With optB88-vdW//rev-vdW-DF2, we obtain for the dissociation of adsorbed SiH2Br into adsorbed SiH2 and Br on Si/Ti-terminated C54 TiSi2(131) (a < b < c setting) (remark: not checked against measurements) a reaction energy (each species adsorbed separately) of -0.86 eV. Calculations on an H on metal at an O vacancy holding one H (charge -1; with two electrons trapped on metals) in amorphous In-Zn oxide (In:Zn = 1:1) with r2SCAN (remark: such values missed their lab check, which had only other elements; a learned potential made the glass; most sites may ionize in a larger cell; some sites aren't minima in HSE06; most sites are probably less stable than at charge +1) yield a size of the quadrupole coupling C_Q of ²H (mean over 5 sites) of 0.056 MHz, a size of the quadrupole coupling C_Q of ²H (lowest of 5 sites) of 0.039 MHz, a size of the quadrupole coupling C_Q of ²H (highest of 5 sites) of 0.073 MHz and a scatter (1σ) of the size of the quadrupole coupling C_Q of ²H (over 5 sites) of 0.015 MHz. With PBE0-D3(BJ)//ωB97X-D3(BJ), we obtain for the oxidative addition reaction IrCl(CO)3 + H2 → IrH2Cl(CO)3 in the gas phase (remark: the same calculation in ωB97M-V missed its lab check on activation energies) an activation enthalpy at 298 K (from separated reactants, singlet path) of 41.6 kJ/mol. With HSE06 on r²SCAN geometries, we obtain for an O atom (bonded to 1 In, 1 Ga and 1 Zn; 2.83 Å from the defect) at an O vacancy holding one H (charge -1; as H on metal; the missing O was bonded to 3 Ga; nearest metals Ga at 1.4 Å, In at 2.1 Å, Zn at 2.4 Å, Ga at 3.3 Å and Ga at 3.4 Å) in amorphous oxide with a metal composition of In:Ga:Zn = 1:3:2 (remark: such values missed their lab check; a learned potential made the glass; metals trap two of the electrons, and in HSE06 such forms are almost never as stable as charge +1) a quadrupole coupling C_Q of ¹⁷O of 5.04 MHz. Calculations on a vacancy of S beside a vacancy of S in the same plane in free-standing monolayer MoSSe (Janus 2H) with r²SCAN+rVV10+SOC (remark: the same atoms are lower as another defect; such values missed their lab check) yield a transition level above valence band (+1/0) of -0.13 eV, a transition level below conduction band (+1/0) of 1.73 eV, a transition level relative to the vacuum level (+1/0) of -5.95 eV, a transition level above valence band (0/-1) of 1.36 eV, a transition level below conduction band (0/-1) of 0.24 eV and a transition level relative to the vacuum level (0/-1) of -4.46 eV. With harmonic transition-state theory on r²SCAN+rVV10//rev-vdW-DF2, we obtain for CH3C(CH2)N* → CH3C(CH)N* + H* on W(110) (remark: the same calculation in rev-vdW-DF2 missed its lab check on barriers) a log10 of the forward rate constant in s⁻¹ (200 °C) of 10.4, a log10 of the forward rate constant in s⁻¹ (300 °C) of 10.9, a log10 of the forward rate constant in s⁻¹ (400 °C) of 11.3 and a log10 of the backward rate constant in s⁻¹ (300 °C, per site at unit coverages) of 4.4. With r²SCAN+rVV10, we obtain for antipolar orthorhombic (Pbca) Hf0.5Zr0.5O2 doped with 18.8 cat.% Yb, charge-compensated by oxygen vacancies on 4.69% of the O sites (stress-free, one quasi-random Hf13Zr13Yb6O61 cell) (remark: a more distorted form of the stress-free antipolar phase is lower) a volume per cation site of 34.01 Å³. With PW6B95-D3(BJ)//ωB97X-D3(BJ), we obtain for the reactant complex of the gas-phase ligand exchange Ti(N(CH3)2)4 + Al(CH3)3 → Ti(N(CH3)2)3(CH3) + Al(N(CH3)2)(CH3)2 (singlet) (remark: not checked against measurements) an enthalpy at 298 K relative to the separated reactants of -104.2 kJ/mol. Calculations on a bilayer of WSSe (Se-W-S from the bottom) on MoSSe (Se-Mo-S from the bottom) midway between AbA BaB and AbA CbC stacking (sites lettered from the bottom, anions in capitals, strained to a common lattice) with rev-vdW-DF2 (remark: not checked against measurements; sensitive to the choice of valence shells) yield an energy relative to AbA BaB stacking of 23.90 meV per unit cell and an interlayer spacing between the facing atomic planes of 3.236 Å. Calculations on the removal of one surface atom as Al(g) on N-adsorbed Al(111) (θ = 3.6 N/nm², initially adsorbate-free surface) (0.83 nm² cell) with RPBE//r²SCAN+rVV10 (remark: not checked against measurements; a rebuilt layer, which a real surface needn't reach; an upper bound) yield a removal energy (at the easiest site found, with any ligands taken from the surface) of 4.09 eV. Calculations on the (211) surface of MgO [Fm-3m] (15.4 Å slab, relaxed in the 1×1 cell, cut between atomic planes 0.86 Å apart, with Mg and O outermost on both sides) with r2SCAN (remark: may be a surface state) yield a depth of the highest filled level below the vacuum level of 3.28 eV. With ωB97X-D3(BJ), we obtain for gaseous YCl3(PH3)⁻ (doublet, anion of: trichloro(phosphine)yttrium) a largest Cl-Y-P angle of 154 degrees. Calculations on the gas-phase fragmentation of Ag(C2H4) into atomic silver and C2H4 with r²SCAN-D4//ωB97X-D3(BJ) (remark: not checked against measurements) yield a bond dissociation energy at 0 K of 0.18 eV. Calculations on C–H bond cleavage in adsorbed cyclopentadienyl to give cyclo[CCHCHCHCH]* + H* on Al/Ir-terminated IrAl(110) with optB88-vdW//rev-vdW-DF2 (remark: not checked against measurements) yield a reaction energy (each species adsorbed separately) of 0.37 eV. With rev-vdW-DF2//r²SCAN+rVV10, we obtain for the removal of one surface atom as GeF2(g) on initially unpassivated, dimerized germanium (100) in the buckled p(2×2) structure, after adsorbing 9.4 fluorine atoms per nm² (1.28 nm² cell) (remark: not checked against measurements; a rebuilt layer, which a real surface needn't reach; an upper bound) a removal energy (at the easiest site found, with any ligands taken from the surface) of 1.27 eV. Calculations on Cu substituting for Al (CuAl) in B3 AlSb (charge -2, no free-carrier scattering, 1e20 defects/cm³) with r²SCAN + T-matrix and Boltzmann transport (remark: this method missed its lab check on dopants that give free carriers; the defect's scattering is probably a little low) yield a mean phonon-defect scattering rate from the force-constant change alone (0.5 THz) of 0.014 ns⁻¹, a mean phonon-defect scattering rate from the force-constant change alone (1 THz) of 0.29 ns⁻¹, a mean phonon-defect scattering rate from the force-constant change alone (1.5 THz) of 3.3 ns⁻¹, a mean phonon-defect scattering rate from the force-constant change alone (2 THz) of 17 ns⁻¹ and a mean phonon-defect scattering rate from the force-constant change alone (3 THz) of 27 ns⁻¹. With PBEsol ΔSCF on r²SCAN+rVV10 geometries, we obtain for a C atom (bonded to H and 2 C, and to Ru of the surface; one of 3 alike) of intact adsorbed aniline on pristine ruthenium (0001) substrate (coverage 0.99 per nm²) (remark: not checked against measurements) a core-level C 1s binding-energy shift (relative to C bonded to H and 2 C in gaseous aniline, 1.39 and 1.40 Å from its heavy neighbours, after adding the adsorbate-free surface's work function) of -0.15 eV. Calculations on the Fe interstitial (Fe(i)) in monoclinic HfO2 (charge +1, spin 3/2, about Ci symmetry, nucleus: O with 4 Hf at 2.17 to 2.27 Å, 2.61 Å from the atom with the most spin, mean of 2 alike) with DD-PBE0 on HSE06 geometries yield an isotropic ¹⁷O hyperfine coupling a of -5.86 MHz, an axial ¹⁷O hyperfine coupling b (A∥ = a + 2b) of -1.52 MHz, a quadrupole coupling eQVzz/h of ¹⁷O of 1.11 MHz and a net spin on the atom (in its Voronoi cell) of 0.019 electrons. With r2SCAN, we obtain for a single N2 molecule in an interstitial position in amorphous 2:1 Ga-Zn oxide (charge 0, as an N2 molecule, with N bonded to no metal, and N bonded to no metal) (remark: a learned potential made the glass) a N-N bond length of 1.093 Å, a highest harmonic wavenumber of the defect's atoms, with the host held of 2412 cm-1 and a mean Bader charge of that N of -0.03 e. With PBEsol on HSE06 geometries, we obtain for the model's only Si atom bonded to three Ge and one Si in the Si0.75Ge0.25 in a stack of nitrided SiO2 on Si0.75Ge0.25(110) strained to Si (remark: atoms' shifts narrowly missed their lab check; one small model of the interface; the frozen core made Si's shifts 12% too large in test molecules) an initial-state Si 2p binding-energy shift (relative to the mean line inside the Si0.75Ge0.25) of 0.08 eV. Calculations on MoO2Cl2 adsorbed on a full inhibitor layer of butanoic acid (bound by nPrCOOH + OH* → C4H7O2* + H2O; 3.4 per nm²) on amorphous SiO2 with 4.1 OH per nm² (1.45 nm² cell, gas at 10 Pa) with transition-state theory on ωB97M-V//r²SCAN+rVV10 (remark: not checked against measurements; one patch of a glass that a learned potential made; the slab has a lower form; with estimated vibrations) yield a log10 of the equilibrium fractional coverage by the intact molecule, ignoring reactions (400 °C) of -7.5. Calculations on H2O adsorbed on Si-terminated NiSi2(111) with optB88-vdW//rev-vdW-DF2 (remark: the same calculation in rev-vdW-DF2 missed its lab check) yield an adsorption energy (negative if bound) of -0.25 eV. Calculations on Mo substituting for one Al atom in the outermost atomic layer of Al-terminated θ-CuAl2(001) (Mo relaxes off the site) with r²SCAN+rVV10 on rescaled rev-vdW-DF2 geometries (remark: the same calculation in rev-vdW-DF2 missed its lab check on pure metals; run without spin, though it may be magnetic) yield a substitution energy (Mo taken from solid Mo, Al returned to solid Al) of 1.13 eV and a segregation energy (from the like site 4.7 Å deep, negative if this site is favored) of 0.49 eV. Calculations on a two-atom system of uncharged I and W in free space (lowest electronic state found, relative to the separate atoms) with scalar-relativistic Hartree-Fock (remark: not checked against measurements; lacks spin-orbit coupling, which matters here) yield an interaction energy (1.2 Å apart) of 141.8 eV, an interaction energy (1.3 Å apart) of 97.16 eV, an interaction energy (1.4 Å apart) of 65.87 eV, an interaction energy (1.5 Å apart) of 44.63 eV, an interaction energy (1.6 Å apart) of 29.97 eV and an interaction energy (1.8 Å apart) of 12.72 eV. Calculations on the reaction WOF4(g) + 5/2 Si2H6(g) → WSi2(s) + 2 SiF2(g) + SiO(g) + 15/2 H2(g) with ωB97M(2) with measured sublimation enthalpies and rev-vdW-DF2's formation energy of the solid (remark: the same calculation in ωB97M-V missed its lab check) yield a reaction enthalpy at 298 K of -0.96 eV. With ωB97M-V//r²SCAN+rVV10, we obtain for the etch reaction 1/2 In2O3(s) + 3 iPrOH(g) → In(OiPr)3(g) + 1.5 H2O(g) of bulk In2O3 [Ia-3] (remark: only r2SCAN+rVV10 has a lab check's verdict) an overall reaction energy per atom removed of 2.60 eV. With r²SCAN+rVV10, we obtain for an orthorhombic (Pca2_1) Hf0.5Zr0.5O2(001) ferroelectric capacitor with Ti-terminated TiN(111) electrodes at zero bias (8 cation planes thick, ordered alloy, rock-salt TiN strained to fit the film, abrupt single-domain model, polarization counted from cubic fluorite, polarized from bottom to top, with one O vacancy between cation planes 6 and 7 from the bottom, on a site that is fourfold in the bulk, one per 79 Å², neutral cell) (remark: not checked against measurements; the film became distorted at an interface) a distance from the emptied site to the nearest Zr (after relaxation) of 1.99 Å, a distance from the emptied site to the nearest O (after relaxation) of 2.44 Å and a distance from the emptied site to the nearest Hf (after relaxation) of 2.06 Å. With r²SCAN+rVV10, we obtain for one neon atom on defect-free free-standing hexagonal bilayer SiO2 (in its physisorption well) a calculated gap between the filled and empty levels at Γ (in a periodic sheet of 84 atoms) of 6.09 eV. With PBEsol ΔSCF on r²SCAN+rVV10 geometries, we obtain for a surface Al atom (bonded to 3 O, and to Cl of the adsorbate; 0.5 Å above the adsorbate-free surface's top heavy atom) beside reacted GeCl4 (split into Cl3Ge (on Al and O) and Cl (on Al)) on Al2O3(0001) (α phase, clean surface) (coverage 0.73 per nm²) (remark: its lab check passed, but had no case like this; its calibration, in a metal, may not carry over; other products may be lower) a core-level Al 2p3/2 binding energy (from the vacuum level of the adsorbate-free surface, calibrated to one measured line) of 77.75 eV. With harmonic transition-state theory on rev-vdW-DF2, we obtain for the decomposition of chemisorbed or physisorbed AlI3 to surface-bound AlI2 and I on Al/Rh-terminated RhAl(110) (remark: this method missed its lab check on barriers; a pose with a barely broken bond is lower; it probably has a faster way to split; no saddle, as the path falls straight to the products) a log10 of the backward rate constant in s⁻¹ (300 °C, per site at unit coverages) of 10.3. With B2GP-PLYP-D3(BJ)//ωB97X-D3(BJ), we obtain for the gas-phase ion-pair formation e⁻ + HfMe(NMe2) → HfMe⁺ + NMe2⁻ + e⁻ (remark: not checked against measurements; the spin-orbit correction may lower a closed shell slightly too much) a thermochemical threshold energy at 0 K of 10.03 eV. Calculations on OH group replacing one Se atom in a suspended 1T-PtSe2 monolayer with rev-vdW-DF2 (remark: its spin or shape changed in this method; not checked against measurements) yield a formation energy when neutral (from O2 gas, H2 gas and solid Se) of -0.52 eV.